Computed values

With r²SCAN, we obtain for migration of the C interstitial in TaB2 (P6/mmm, no. 191) (C adjacent to 2 B at the highest saddle for diffusion parallel to the (001) plane) (remark: the real crystal is probably full of vacancies, unlike this ideal one) a nearest C–B separation of 1.44 Å, a C offset from the nearest ideal B position of 0.91 Å and a jump length of C of 1.07 Å.
Calculations on an Al atom (bonded to 3 N at 1.86 to 1.90 Å and 1 Se at 2.38 Å; bonded to the added Se; 1.0 Å into the Al0.25Ga0.75N from the interface at the metal face (0001) of Al0.25Ga0.75N) at an N dangling bond (backed by two Si and one Al) with Se in place of the N (charge +2; 1.4 Å into the amorphous Si3N4 from the interface at the metal face (0001) of Al0.25Ga0.75N) in a stack of Si3N4 on the polar faces of Al0.25Ga0.75N with PBEsol ΔSCF on HSE06 geometries (remark: atoms' shifts narrowly missed their lab check; one small model of the interface; includes a wider rearrangement of the stack; its carriers may lie in a trap of the stack's own; a bond of the stack has broken; the frozen core made Al's shifts 12% off in test molecules) yield an Al 2p core-level shift (CLS) from the mean binding energy inside the Al0.25Ga0.75N in the absence of the defect of 0.72 eV, an initial-state term of the Al 2p XPS chemical shift, measured from the mean peak position within the Al0.25Ga0.75N layer of the defect-free model of 0.87 eV and an Al 2p core-level shift due to final-state screening, measured from the interior average of the Al0.25Ga0.75N with the defect absent of -0.15 eV.